Computed values

Q: What does transition-state theory on optB88-vdW//r²SCAN+rVV10 give for the reaction MoF6 → MoF5* + F* at a full inhibitor layer of (dimethylamino)trimethylsilane (bound by SiMe3(NMe2) + H* → SiC3H9* + C2H7N; 2.8 per nm²) on a-SiO2 slab with 4.1 surface OH per nm² (supercell area 1.45 nm², p_gas = 10 Pa) (remark: not checked against measurements; from a constrained structure, not a true saddle; includes a rearrangement of the surface; one patch of a glass that a learned potential made; the slab has a lower form; with estimated vibrations)?
A: The decadic logarithm of the rate coefficient in s⁻¹ for reaction out of the adsorbed state at 400 °C is 3.9.

Task: estimate the transition-state theory on rev-vdW-DF2//r²SCAN+rVV10 result for the reaction O-H* + HfCp2Me2 → O-Hf(C5H5)Me2* + CpH (HfCp2Me2 = bis(cyclopentadienyl)dimethylhafnium) on a-TiO2 slab with 4.1 surface OH per nm² (supercell area 1.46 nm², p_gas = 10 Pa) (remark: this method missed its lab check on sticking probabilities; one patch of a glass that a learned potential made; with estimated vibrations).
Answer: decadic logarithm of the rate coefficient in s⁻¹ for reaction out of the adsorbed state at 250 °C 2.0

Q: What does transition-state theory on rev-vdW-DF2//r²SCAN+rVV10 give for the reaction N-H* + Hf(NMe2)4 → N-Hf(NMe2)3* + HNMe2 (Hf(NMe2)4 = tetrakis(dimethylamido)hafnium) at a full inhibitor layer of acetylacetone (enol) (bound by Hacac + NH2* → C5H7O2* + NH3; 3.4 per nm²) on amorphous Si3N4 with 4.3 NH2 and 4.3 NH per nm² (1.16 nm² cell, gas at 10 Pa) (remark: not checked against measurements; from a constrained structure, not a true saddle; its edge-sharing tetrahedra may be unusually reactive; one patch of a glass that a learned potential made; the slab has a lower form; with estimated vibrations)?
A: The decadic logarithm of the rate coefficient in s⁻¹ for reaction out of the adsorbed state at 250 °C is -44.7.

Task: estimate the transition-state theory on optB88-vdW//r²SCAN+rVV10 result for the reaction [C2F3O2]* + Ru(tmm)(CO)3 → [C2F3O2]Ru(tmm)(CO)2* + CO (Ru(tmm)(CO)3 = tricarbonyl(trimethylenemethane)ruthenium) at a full inhibitor layer of CF3COOH (bound by CF3COOH → C2O2F3* + ½ H2; 6.3 per nm²), less one molecule per cell, on pristine Ru(0001) (supercell area 1.57 nm², p_gas = 10 Pa) (remark: not checked against measurements; a higher saddle may lie on the way; an unconfirmed saddle; with estimated vibrations).
Answer: decadic logarithm of the rate coefficient in s⁻¹ for reaction out of the adsorbed state at 250 °C -11.5